gas-phase reaction WF2(OH)4 → WF2(OH)3 + OH by a collision-limit estimate on CCSD(T)//PBE0-D3(BJ) (remark: not checked against measurements) -> log10 of an upper bound on the high-pressure rate constant in s⁻¹ (200 °C) -20.5, log10 of an upper bound on the high-pressure rate constant in s⁻¹ (300 °C) -13.8, log10 of an upper bound on the high-pressure rate constant in s⁻¹ (400 °C) -9.1
aqueous conversion of [Sn(C2H3O2)(OH)3(H2O)2] (distorted octahedral, singlet, ligand bound by 1 carboxyl O) to [Sn(C2H4O2)(OH)4] (trigonal bipyramidal, singlet, ligand bound by 1 carboxyl O, protonated at carboxyl O), balanced by liquid water; ligand, in any protonation state: acetate by LC-ωPBE-D3(BJ)/SMD//B3LYP-D4 with no outer waters (remark: not checked against measurements) -> standard Gibbs energy change at 25 °C 9.5 kJ/mol
WOF on tetragonal WSi2(112) with Si termination by detailed balance with unit sticking on r²SCAN+rVV10//rev-vdW-DF2 (remark: the same calculation in rev-vdW-DF2 missed its lab check on binding energies) -> log10 of the desorption rate constant in s⁻¹ (200 °C) -45.6, log10 of the desorption rate constant in s⁻¹ (300 °C) -34.4, log10 of the desorption rate constant in s⁻¹ (400 °C) -26.6
one Pd atom on free-standing graphene with a six-atom hole (one ring) whose 6 rim atoms each carry one F by HSE06+rVV10 on r²SCAN+rVV10 geometries (remark: the same calculation in r2SCAN+rVV10 missed its lab check) -> binding energy (at its deepest site, against the free atom, positive if bound) 1.43 eV, energy relative to the free atom (at the transition state for passing through) 0.87 eV, energy relative to an adatom on the pristine sheet (at its deepest site) -0.24 eV, energy relative to an adatom on the pristine sheet (at the transition state for passing through) 2.05 eV
gas-phase dissociative electron attachment e⁻ + ZrCpBr → ZrCp + Br⁻ by r²SCAN-D4//ωB97X-D3(BJ) (remark: not checked against measurements; a ground state's spin is unsure) -> thermochemical threshold energy at 0 K 1.61 eV
initially clean α-Al2O3(0001) surface after adsorption of 2.9 HBr molecules per nm², removal of one surface atom as H2O(g), 1.37 nm^2 surface supercell by RPBE//r²SCAN+rVV10 (remark: not checked against measurements; an upper bound) -> removal energy (at the easiest site found, with any ligands taken from the surface) 1.65 eV
otherwise clean 2×1-reconstructed Si(001) with one C atom at the closest like top site that shares no bond with the site, reaction SiH2* → SiH* + H* (decomposition of an adsorbed fragment; the group's H moves to a surface Si atom that is two bonds from its site) bridging the two atoms of one dimer (Si and Si), periodic surface cell, 2.36 nm² by HSE06-D3(BJ)//r²SCAN+rVV10 (remark: not checked against measurements) -> reaction energy (to the product, at the best site found) -0.38 eV
SiO2 (amorphous, 4.1 surface OH per nm²), intact adsorbed Al(NMe2)3, θ = 0.69 nm⁻² by r²SCAN on r²SCAN+rVV10 geometries (remark: one small patch, and a learned potential made the glass; the surface is metastable, as it has a lower form; at best metastable, as a reacted form is lower) -> shift of the vacuum level by the adsorbate (relative to the adsorbate-free surface) -0.68 eV
clean AlN(10-10) surface, surface Al atom (bonded to 3 N, and to S of the adsorbate; 0.1 Å above the adsorbate-free surface's top heavy atom) beside reacted H2S (split into SH (on Al) and H (on N)), θ = 1.08 nm⁻² by PBEsol ΔSCF on r²SCAN+rVV10 geometries (remark: its lab check passed, but had no case like this; other products may be lower) -> core-level Al 2p3/2 binding-energy shift (relative to the substrate's own line) 0.49 eV
zinc-blende SiGe [F-43m], vacancy of Si, an ordered alloy, charge -2, spin 1, about C3v symmetry, nucleus: Si with 4 Ge at 2.40 to 2.44 Å, 2.44 Å from the atom with the most spin, mean of 6 alike by PBEsol on HSE06 geometries (remark: the ground state is unsure; the isotropic part lacks core polarization) -> isotropic ²⁹Si hyperfine coupling a -11.8 MHz, axial ²⁹Si hyperfine coupling b (A∥ = a + 2b) -2.68 MHz
CH2C(CH2)N* → CH2C(CH)N* + H* on the Si-terminated TaSi2(10-12) surface by optB88-vdW//rev-vdW-DF2 (remark: not checked against measurements) -> reaction energy (each species adsorbed separately) 0.13 eV
diamond cubic Si [Fd-3m], interstitial Be, charge +2, Td symmetry, atom: the defect's Be, with 10 Si as neighbours by r²SCAN -> single-atom (Einstein) wavenumber (stiffest axis, with all other atoms held) 236 cm-1, single-atom (Einstein) wavenumber (middle axis, with all other atoms held) 234 cm-1, single-atom (Einstein) wavenumber (softest axis, with all other atoms held) 233 cm-1, single-atom (Einstein) wavenumber (stiffest axis, with all other atoms held, 64-site cell, one k-point) 238 cm-1
gas-phase reaction YH3 + NH3 → YH2(NH2) + H2 by r²SCAN-D4//PBE0-D3(BJ) (remark: not checked against measurements; the reactants first form a complex; the barrier from the reactants' complex may be much higher) -> activation enthalpy at 298 K (one step, from separated reactants) -96.2 kJ/mol
amorphous ternary oxide containing indium and gallium in a mole ratio of 1 to 1, O atom (bonded to 2 In and 1 Ga at 1.88 to 2.19 Å), pristine, quenched model 2 by r²SCAN (remark: such values missed their lab check; a learned potential made the glass) -> quadrupole coupling C_Q of ¹⁷O 5.54 MHz, field-gradient asymmetry η 0.34
amorphous 3:1:1 indium-gallium-zinc oxide, O atom (bonded to 2 In and 2 Ga; 3.95 Å from the defect) at interstitial H (charge +1; as a hydroxyl; nearest metals Ga at 2.5 Å, Zn at 2.6 Å, In at 2.7 Å, In at 2.9 Å and In at 3.1 Å) by LAK on r²SCAN geometries (remark: such values missed their lab check; a learned potential made the glass) -> quadrupole coupling C_Q of ¹⁷O 3.86 MHz
amorphous 1:1:4 indium-gallium-zinc oxide, Zn atom (bonded to 4 O; 3.61 Å from the defect) at an O vacancy (charge 0; the missing O was bonded to 1 In, 1 Ga and 2 Zn; nearest metals Ga at 1.6 Å, Zn at 1.7 Å, In at 2.4 Å, Zn at 2.6 Å and Zn at 3.3 Å) by HSE06 on r²SCAN geometries (remark: such values missed their lab check; a learned potential made the glass) -> quadrupole coupling C_Q of ⁶⁷Zn 14.9 MHz
dissociation step C2H2(ad) → 2 CH(ad) on the TiSi(210) slab terminated by Si atoms (lattice constants b < c < a) by rev-vdW-DF2 -> C-C distance in the transition state (breaking bond) 2.15 Å, magnitude of the transition state's imaginary frequency (rigid slab) 423 cm-1, net Bader charge on the adsorbate in the transition state -2.20 e, zero-point correction to the forward barrier -0.11 eV
diamond-cubic Ge [Fd-3m], interstitial As by HSE06 (remark: an unsure finite-size correction; a lower state may be missing; spin-orbit coupling matters here, and is left out; this method missed its lab check) -> transition level above valence band (+1/-1) 0.43 eV, transition level below conduction band (+1/-1) 0.33 eV
sulfur at the symmetric [-111] tilt boundary Σ7 (321) of fcc copper, on Cu sites, solute coverage 4.18 atoms/nm² by PBEsol + Landauer transport (remark: the same calculation in r2SCAN missed its lab check on pure metals' clean boundaries; may not be converged) -> specific resistance added to the clean boundary's 0.477 fΩ m², specific resistance 0.632 fΩ m², mean electron reflection probability 42.0 %, Landauer conductance per area 0.6639 ×10¹⁵ S/m²
gas-phase InF2Br fragmenting into InFBr and atomic fluorine by PBE0-D3(BJ)//ωB97X-D3(BJ) (remark: not checked against measurements) -> bond dissociation energy at 0 K 4.24 eV
CH3CH2CHC* → CH3CHCHC* + H* on N/Ti-terminated TiN(100) by harmonic transition-state theory on optB88-vdW//rev-vdW-DF2 (remark: the same calculation in rev-vdW-DF2 missed its lab check on barriers) -> log10 of the forward rate constant in s⁻¹ (200 °C) 0.2, log10 of the forward rate constant in s⁻¹ (300 °C) 2.3, log10 of the forward rate constant in s⁻¹ (400 °C) 3.8, log10 of the backward rate constant in s⁻¹ (300 °C, per site at unit coverages) 8.4
a-HfO2 with an OH site density of 6.7 sites/nm², HfI4 adsorbed on a full inhibitor layer of ethanol (bound by EtOH + OH* → C2H5O* + H2O; 5.9 per nm²), less one molecule per cell,, 1.19 nm² slab cell, gas phase at 10 Pa by transition-state theory on r²SCAN+rVV10 (remark: not checked against measurements; one patch of a glass that a learned potential made; with estimated vibrations) -> log10 of the equilibrium fractional coverage by the intact molecule, ignoring reactions (250 °C) -7.6
H2 adsorbed on the Mo(321) surface by detailed balance with unit sticking on rev-vdW-DF2 (remark: this method missed its lab check on binding energies) -> log10 of the desorption rate constant in s⁻¹ (200 °C) 10.3, log10 of the desorption rate constant in s⁻¹ (300 °C) 11.0, log10 of the desorption rate constant in s⁻¹ (400 °C) 11.5
TiF(OH)2 + F⁺ + 2e⁻ channel in the electron ionization of gas-phase TiF2(OH)2 by ωB97M-V//ωB97X-D3(BJ) (remark: not checked against measurements) -> thermochemical threshold energy at 0 K 23.04 eV
cyclo[C(CHCH3)CCHCHCH]* -> cyclo[C(CCH3)CCHCHCH]* + H* on Si-terminated NiSi2(111) by rev-vdW-DF2 (remark: not checked against measurements) -> reaction energy (each species adsorbed separately) 0.48 eV
gas-phase dissociation IrCp(CO)(NH3)⁻ (in loosely held pieces) → Ir(CO)(NH3) + Cp⁻ by ωB97M-V//ωB97X-D3(BJ) (remark: not checked against measurements) -> dissociation energy at 0 K 1.48 eV
amorphous phase of InGaZnO4 (270 K/ps quench), Ga atom (bonded to 4 O; 3.08 Å from the defect) at interstitial H (charge +1; as a hydroxyl; nearest metals Zn at 2.3 Å, In at 2.5 Å, Zn at 2.8 Å, In at 2.9 Å and Zn at 3.1 Å) by r²SCAN (remark: such values missed their lab check; a learned potential made the glass) -> quadrupole coupling C_Q of ⁷¹Ga 13.8 MHz, field-gradient asymmetry η 0.23
Cu with native oxide, represented by Cu2O(100) bearing 5.6 bridging OH/nm², compared to SiOCH-like methylated a-SiO2 bearing 2.8 Si-CH3/nm² and 1.4 OH/nm², initial uptake of bis(ethylcyclopentadienyl)ruthenium after the inhibitor ethanol (100 Pa; a layer with a one-molecule gap in each cell wherever it stays), at 10 Pa precursor by transition-state theory on rev-vdW-DF2//r²SCAN+rVV10 (no better than guessing on published processes) (remark: this method missed its lab check on sticking probabilities; first steps on ideal surfaces, not a film's selectivity; one patch of a glass that a learned potential made; the limits are for a further step that takes 1 s or no time; the slab may have a lower form; this approach missed its lab check on selectivity; uptake on SiOCH is rough; uptake on oxidised Cu is rough) -> lower limit of log10 of the uptake rate on oxidised Cu over that on SiOCH (150 °C) -0.6, upper limit of log10 of the uptake rate on oxidised Cu over that on SiOCH (150 °C) 2.3
polar orthorhombic (Pca21) HfO2 with La on 6.25% of the cation sites and compensating vacancies on 1.56% of the O sites, (111) film at -3% biaxial strain, one quasi-random Hf30La2O63 cell, single domain, axis 1 the long one and 3 along the polarization as counted from fluorite by LDA (remark: not checked against measurements) -> piezoelectric constant d33,f of a clamped film (along its normal) -6.08 pm/V
wurtzite zinc oxide [P6_3mc], substitutional niobium impurity at the zinc site (NbZn), net charge +3 per defect, number density 1 x 10^20/cm^3, scattering by free charge carriers excluded by PBEsol (partly with r²SCAN force constants) + T-matrix and Boltzmann transport (remark: the same calculation in r2SCAN missed its lab check on dopants that give free carriers; the change in the bonds probably reaches beyond the atoms calculated; the longest shear waves are probably too slow) -> mean phonon-defect scattering rate from the mass change alone (0.5 THz) 0.0023 ns⁻¹, mean phonon-defect scattering rate from the mass change alone (1 THz) 0.038 ns⁻¹
aqueous conversion of [As(C2O4)(OH)] (trigonal pyramidal, singlet, ligand bound by 2 carboxyl O) to [As(C2O4)(OH)(H2O)] (seesaw, singlet, ligand bound by 2 carboxyl O), balanced by liquid water; ligand, in any protonation state: oxalate by LC-ωPBE-D3(BJ)/SMD//B3LYP-D4 with no outer waters (remark: not checked against measurements) -> standard Gibbs energy change at 25 °C 15.6 kJ/mol
amorphous phase of Al2SiO5, reaction Si-O + HF → Si-F + H-O of one molecule with one Si-O bond, at one 1.7 Å bond picked as typical, with the attacked Si bonded to 4 O, and the leaving O to 2 Si and 1 Al at angles of 92° and 139° to the bond, before the molecule comes by r²SCAN+rVV10 (remark: a learned potential made the glass) -> Bader charge of the attacked Si 3.24 e, Bader charge of the leaving O -1.67 e